Computed values

When Mn5Al (Cmmm) is calculated with MACE-MPA-0 (machine-learned potential), the energy of formation is -0.13 eV/atom.

We ran vdW-DF3-opt2 on Sc5S2 (C2/c) (remark: doubtful: it includes the strain energy of another functional's geometry) and found that its energy of formation is -1.13 eV/atom.

When Co3PdNi (Cmcm) is calculated with PBEsol, the energy of formation is 0.05 eV/atom.

We ran PET-OMat-S (machine-learned potential) on YNi2Al2 (I4/mmm) and found that its energy of formation is -0.59 eV/atom.

We ran HSE06 on VNiSi (Pnma) (remark: doubtful: it includes the strain energy of another functional's geometry) and found that its energy of formation is -0.62 eV/atom.

When Rh8AlGa7 (R3) is calculated with LDA (remark: doubtful: it includes the strain energy of another functional's geometry), the energy of formation is -0.69 eV/atom.

We ran PET-OMat-S (machine-learned potential) on Mn3Co2Te6 (R-3) and found that its energy of formation is -0.14 eV/atom.

We ran r2SCAN-L on TiHfPt2Se8 (P2/m) (remark: doubtful: it includes the strain energy of another functional's geometry) and found that its energy of formation is -0.81 eV/atom.

When SrIrCuO5 (C2/c) is calculated with MACE-MPA-0 (machine-learned potential), the energy of formation is -1.40 eV/atom.

When Ta3WMn2 (P4/mmm) is calculated with LDA (remark: doubtful: it includes the strain energy of another functional's geometry), the energy of formation is -0.14 eV/atom.

When a sheet of AgCuS6 (C2/m) (1 layer) is calculated with PET-OMAD-S (machine-learned potential) (remark: doubtful: it includes the strain energy of another functional's geometry), the energy of formation is 0.01 eV/atom.

When NiPtTe10 (C2/m) is calculated with HSE06 (remark: doubtful: it includes the strain energy of another functional's geometry), the energy of formation is -0.13 eV/atom.

When Sc2ZnAl2 (P4/mbm) is calculated with HSE06 (remark: doubtful: it includes the strain energy of another functional's geometry), the energy of formation is -0.45 eV/atom.

We ran mBEEF on Ta5Nb3Si6 (Amm2) (remark: doubtful: it includes the strain energy of another functional's geometry) and found that its energy of formation is -0.26 eV/atom.

We ran r²SCAN on ZrTiPd2Si4 (Pm) and found that its energy of formation is -0.51 eV/atom.

We ran r2SCAN+rVV10 on V2FePt6 (P-62m) (remark: not the ground state; doubtful: it includes the strain energy of another functional's geometry) and found that its energy of formation is -0.43 eV/atom.

When Mg6Pd2Cu (P-3m1) is calculated with vdW-DF3-opt2 (remark: doubtful: it includes the strain energy of another functional's geometry), the energy of formation is -0.35 eV/atom.

We ran PET-OMat-S (machine-learned potential) on Pt7Ag6 (R-3m) and found that its energy of formation is 0.01 eV/atom.

When In2AlGaNAs3 (Aem2) is calculated with PET-OMat-S (machine-learned potential), the energy of formation is -0.23 eV/atom.

When K8Na3Tl13 (R-3m) is calculated with r2SCAN+SOC, the energy of formation is -0.24 eV/atom.

We ran PET-OMat-S (machine-learned potential) on WFeIr2 (I4/mmm) and found that its energy of formation is -0.22 eV/atom.

We ran HSE06 on Li8Be4Sn3Ge (P-43m) and found that its energy of formation is -0.21 eV/atom.

We ran r²SCAN on AgNi3In (C2/m) (remark: doubtful: it includes the strain energy of another functional's geometry) and found that its energy of formation is 0.10 eV/atom.

We ran MS1 on Ba3In2As4 (C2/m) (remark: doubtful: it includes the strain energy of another functional's geometry) and found that its energy of formation is -0.91 eV/atom.

We ran LDA on TaCu5 (P4/mmm) (remark: doubtful: it includes the strain energy of another functional's geometry) and found that its energy of formation is 0.08 eV/atom.

We ran r2SCAN+SOC on In2AsSb (I-42d) (remark: doubtful: it includes the strain energy of another functional's geometry) and found that its energy of formation is -0.31 eV/atom.

We ran HSE06 on Zr2PdGa (P4/mmm) and found that its energy of formation is -0.64 eV/atom.

We ran PBEsol on VW2GeSi5 (I4mm) and found that its energy of formation is -0.42 eV/atom.

We ran MS2 on B-tantala (C2/c) (remark: doubtful: it includes the strain energy of another functional's geometry) and found that its energy of formation is -2.94 eV/atom. Experimentally, Ta2O5 (phase not stated) has a formation enthalpy of -2100 kJ/mol (298 K).

When IrPdGe2 (Pmn21) is calculated with vdW-DF3-opt2 (remark: doubtful: it includes the strain energy of another functional's geometry), the energy of formation is -0.40 eV/atom.

When Ba4ZnO (Cmcm) is calculated with vdW-DF2 (remark: doubtful: it includes the strain energy of another functional's geometry), the energy of formation is -1.04 eV/atom.

We ran PET-OMat-S (machine-learned potential) on WRu3SiGe (I4/mmm) and found that its energy of formation is -0.27 eV/atom.